Simulation summary

| Crystal | Functional | Result |
|---|---|---|
| WNi4/GaN(0001) interface | r²SCAN | interfacial energy 2.37 J/m2 |
| MoxW1−xS2 (x = 0.75)/HfS2 bilayer | HSE06 with r²SCAN's spin-orbit shift | computed bandgap of the bottom layer 2.007 eV; computed bandgap of the top layer 2.064 eV |